Task: estimate the DFT-r2SCAN result for an O atom (bonded to 2 In and 1 Ga; 3.62 Å from the defect) at interstitial H (charge +1; as a hydroxyl; nearest metals Zn at 2.3 Å, Ga at 2.4 Å, Zn at 2.8 Å, In at 3.0 Å and Ga at 3.1 Å) in amorphous InGaZnO4 (a-InGaZnO4) (remark: not checked against measurements; a learned potential made the glass; the structure isn't a minimum in HSE06; includes a lasting rearrangement of the glass; without the cell's charged background, about 0.2 eV higher per unit of positive charge; with the core hole its sign may differ).
Answer: initial-state O 1s binding energy relative to the average for oxygen in the defect-free film -0.32 eV and initial-state contribution to the O 1s binding energy shift, referenced to the same atom with no defect present 0.10 eV

Q: What does DFT-r2SCAN give for an O atom (neighbours Ga at 1.88 Å (which has 4 O), In at 2.22 Å (6 O), Zn at 2.28 Å (5 O), In at 2.35 Å (6 O)) in amorphous In-Ga-Zn oxide (In:Ga:Zn = 4:1:1) (defect-free, quenched sample 3) (remark: not checked against measurements; a learned potential made the glass)?
A: The initial-state O 1s binding energy relative to the average for oxygen in the defect-free film is 0.09 eV.

Task: estimate the DFT-r2SCAN result for an O atom (bonded to 3 In and 1 Zn; 3.32 Å from the defect) at an O vacancy (charge +2; the missing O was bonded to 3 In; nearest metals In at 2.3 Å, In at 2.4 Å, In at 2.7 Å, Ga at 3.0 Å and Zn at 3.1 Å) in a-InGaZnO (In:Ga:Zn = 4:2:3) (remark: not checked against measurements; a learned potential made the glass; includes a lasting rearrangement of the glass; without the cell's charged background, about 0.2 eV higher per unit of positive charge; with the core hole its sign may differ).
Answer: initial-state O 1s binding energy relative to the average for oxygen in the defect-free film 0.12 eV and initial-state contribution to the O 1s binding energy shift, referenced to the same atom with no defect present 0.28 eV

Task: estimate the DFT-r2SCAN result for an O atom (bonded to 4 Zn; 2.95 Å from the defect) at interstitial H (charge -1; as H on metal; nearest metals Zn at 1.7 Å, Zn at 2.0 Å, Zn at 2.2 Å, Zn at 3.0 Å and Ga at 3.2 Å) in a-GaZnO (Ga:Zn = 1:5) (remark: not checked against measurements; a learned potential made the glass; usually not the lowest form at this charge; without the cell's charged background, about 0.2 eV higher per unit of positive charge; with the core hole its sign may differ).
Answer: initial-state O 1s binding energy relative to the average for oxygen in the defect-free film -0.37 eV and initial-state contribution to the O 1s binding energy shift, referenced to the same atom with no defect present -0.18 eV

Task: estimate the DFT-r2SCAN result for an O atom (bonded to 2 In and 2 Ga; 3.67 Å from the defect) at an O vacancy holding two H (charge +2; as one H on metal and a hydroxyl; the missing O was bonded to 3 In and 1 Ga; nearest metals In at 2.1 Å, Ga at 2.1 Å, In at 2.4 Å, In at 2.6 Å and In at 3.3 Å) in a-InGaO (In:Ga = 2:1) (remark: not checked against measurements; a learned potential made the glass; without the cell's charged background, about 0.2 eV higher per unit of positive charge; with the core hole its sign may differ).
Answer: initial-state O 1s binding energy relative to the average for oxygen in the defect-free film 0.52 eV and initial-state contribution to the O 1s binding energy shift, referenced to the same atom with no defect present 0.12 eV

Task: estimate the DFT-r2SCAN result for an O atom (neighbours Ga at 1.84 Å (which has 4 O), Ga at 1.90 Å (3 O), In at 2.10 Å (5 O); 2.87 Å from the defect) at an O vacancy holding one H (charge -1; as H on metal; the missing O was bonded to 2 Ga and 1 Zn; nearest metals Zn at 1.7 Å, Ga at 1.8 Å, Ga at 2.6 Å, Zn at 2.9 Å and In at 3.2 Å) in amorphous In-Ga-Zn oxide (In:Ga:Zn = 2:1:2) (remark: not checked against measurements; a learned potential made the glass; it may ionize in a larger cell; metals trap two of the electrons, and in HSE06 such forms are almost never as stable as charge +1; includes a lasting rearrangement of the glass; without the cell's charged background, about 0.2 eV higher per unit of positive charge; with the core hole its sign may differ).
Answer: initial-state O 1s binding energy relative to the average for oxygen in the defect-free film 0.02 eV and initial-state contribution to the O 1s binding energy shift, referenced to the same atom with no defect present -0.87 eV

Q: What does DFT-r2SCAN give for an O atom (bonded to 2 In and 2 Zn; 2.86 Å from the defect) at an O vacancy holding one H (charge -1; as H on metal; the missing O was bonded to 1 In, 1 Ga and 2 Zn; nearest metals In at 1.8 Å, Zn at 2.0 Å, Zn at 2.3 Å, Ga at 2.7 Å and Ga at 3.5 Å) in a-InGaZnO (In:Ga:Zn = 2:1:1) (remark: not checked against measurements; a learned potential made the glass; it may ionize in a larger cell; metals trap two of the electrons, and in HSE06 such forms are almost never as stable as charge +1; without the cell's charged background, about 0.2 eV higher per unit of positive charge; with the core hole its sign may differ)?
A: The initial-state O 1s binding energy relative to the average for oxygen in the defect-free film is -0.13 eV and the initial-state contribution to the O 1s binding energy shift, referenced to the same atom with no defect present is 0.06 eV.

Task: estimate the DFT-r2SCAN result for an O atom (bonded to 2 In and 1 Ga; 3.06 Å from the defect) at interstitial H (charge -1; as a hydroxyl; nearest metals Ga at 2.4 Å, In at 2.5 Å, Ga at 3.0 Å, In at 3.3 Å and Ga at 3.3 Å) in amorphous In-Ga-Zn oxide (In:Ga:Zn = 1:2:1) (remark: not checked against measurements; a learned potential made the glass; metals trap two of the electrons, and in HSE06 such forms are almost never as stable as charge +1; includes a lasting rearrangement of the glass; without the cell's charged background, about 0.2 eV higher per unit of positive charge; with the core hole its sign may differ).
Answer: initial-state O 1s binding energy relative to the average for oxygen in the defect-free film -0.33 eV and initial-state contribution to the O 1s binding energy shift, referenced to the same atom with no defect present 0.01 eV

Task: estimate the DFT-r2SCAN result for an O atom (bonded to 1 In, 1 Ga and 1 Zn; 3.67 Å from the defect) at an O vacancy (charge 0; the missing O was bonded to 4 Zn; nearest metals Zn at 1.7 Å, Zn at 1.8 Å, Zn at 2.0 Å, Zn at 2.1 Å and Zn at 2.8 Å) in amorphous In-Ga-Zn oxide (In:Ga:Zn = 1:1:4) (remark: not checked against measurements; a learned potential made the glass; with the core hole its sign may differ).
Answer: initial-state O 1s binding energy relative to the average for oxygen in the defect-free film -0.16 eV and initial-state contribution to the O 1s binding energy shift, referenced to the same atom with no defect present 0.01 eV

Task: estimate the DFT-r2SCAN result for an O atom (neighbours Ga at 1.89 Å (which has 4 O), Ga at 1.97 Å (3 O), Zn at 2.15 Å (5 O), Zn at 2.18 Å (4 O); 2.55 Å from the defect) at an O vacancy holding one H (charge -1; as H on metal; the missing O was bonded to 2 Ga and 1 Zn; nearest metals Ga at 1.8 Å, Zn at 2.0 Å, Ga at 2.4 Å, Zn at 2.5 Å and Zn at 3.1 Å) in amorphous In-Ga-Zn oxide (In:Ga:Zn = 1:3:6) (remark: not checked against measurements; a learned potential made the glass; it may ionize in a larger cell; metals trap two of the electrons, and in HSE06 such forms are almost never as stable as charge +1; without the cell's charged background, about 0.2 eV higher per unit of positive charge; with the core hole its sign may differ).
Answer: initial-state O 1s binding energy relative to the average for oxygen in the defect-free film 0.17 eV and initial-state contribution to the O 1s binding energy shift, referenced to the same atom with no defect present -0.33 eV

Q: What does DFT-r2SCAN give for an O atom (bonded to 3 Ga; 3.27 Å from the defect) at interstitial H (charge +1; as a hydroxyl; nearest metals Ga at 2.4 Å, Ga at 2.5 Å, Zn at 2.8 Å, Zn at 2.9 Å and Zn at 3.3 Å) in amorphous Ga-Zn oxide (Ga:Zn = 2:1) (remark: not checked against measurements; a learned potential made the glass; includes a lasting rearrangement of the glass; without the cell's charged background, about 0.2 eV higher per unit of positive charge; with the core hole its sign may differ)?
A: The initial-state O 1s binding energy relative to the average for oxygen in the defect-free film is -0.32 eV and the initial-state contribution to the O 1s binding energy shift, referenced to the same atom with no defect present is 0.31 eV.

Q: What does DFT-r2SCAN give for an O atom (bonded to 2 In, 1 Ga and 1 Zn; 3.39 Å from the defect) at interstitial H (charge -1; as H on metal; nearest metals Ga at 1.6 Å, Ga at 2.1 Å, Ga at 3.1 Å, In at 3.2 Å and In at 3.2 Å) in amorphous In-Ga-Zn oxide (In:Ga:Zn = 3:1:1) (remark: not checked against measurements; a learned potential made the glass; usually not the lowest form at this charge; without the cell's charged background, about 0.2 eV higher per unit of positive charge; with the core hole its sign may differ)?
A: The initial-state O 1s binding energy relative to the average for oxygen in the defect-free film is 0.27 eV and the initial-state contribution to the O 1s binding energy shift, referenced to the same atom with no defect present is -0.13 eV.

Task: estimate the DFT-r2SCAN result for an O atom (neighbours Zn at 1.91 Å (which has 4 O), Ga at 1.95 Å (6 O), Ga at 1.97 Å (4 O); 2.42 Å from the defect) at interstitial H (charge -1; as H on metal; nearest metals In at 1.8 Å, Ga at 1.9 Å, Zn at 3.3 Å, In at 3.4 Å and In at 3.4 Å) in a-InGaZnO (In:Ga:Zn = 2:2:1) (remark: not checked against measurements; a learned potential made the glass; usually not the lowest form at this charge; includes a lasting rearrangement of the glass; without the cell's charged background, about 0.2 eV higher per unit of positive charge; with the core hole its sign may differ).
Answer: initial-state O 1s binding energy relative to the average for oxygen in the defect-free film -0.43 eV and initial-state contribution to the O 1s binding energy shift, referenced to the same atom with no defect present -0.59 eV

Task: estimate the DFT-r2SCAN result for an O atom (bonded to 3 In; 2.41 Å from the defect) at an O vacancy (charge 0; the missing O was bonded to 4 In; nearest metals In at 1.8 Å, In at 2.2 Å, In at 2.9 Å, In at 3.0 Å and In at 3.1 Å) in amorphous In2O3 (a-In2O3) (remark: not checked against measurements; a learned potential made the glass; it may ionize in a larger cell; includes a lasting rearrangement of the glass; with the core hole its sign may differ).
Answer: initial-state O 1s binding energy relative to the average for oxygen in the defect-free film -0.07 eV and initial-state contribution to the O 1s binding energy shift, referenced to the same atom with no defect present 0.13 eV

Task: estimate the DFT-r2SCAN result for an O atom (bonded to 1 In, 1 Ga and 1 Zn; 1.89 Å from the defect) at an O vacancy holding two H (charge +2; as one H on metal and a hydroxyl; the missing O was bonded to 3 In and 1 Ga; nearest metals Ga at 1.8 Å, In at 2.3 Å, In at 2.3 Å, In at 2.3 Å and In at 3.5 Å) in a-InGaZnO (In:Ga:Zn = 5:1:3) (remark: not checked against measurements; a learned potential made the glass; without the cell's charged background, about 0.2 eV higher per unit of positive charge; with the core hole its sign may differ).
Answer: initial-state O 1s binding energy relative to the average for oxygen in the defect-free film 0.62 eV and initial-state contribution to the O 1s binding energy shift, referenced to the same atom with no defect present 0.16 eV

Task: estimate the PBEsol on HSE06 geometries result for the model's only O atom bonded to two Ga and one Hf in the amorphous InGaZnO4 in a stack of amorphous HfO2 on amorphous InGaZnO4 (remark: atoms' shifts narrowly missed their lab check; one small model of the interface).
Answer: initial-state ΔEB(O 1s) relative to the mean EB inside amorphous InGaZnO4 -0.15 eV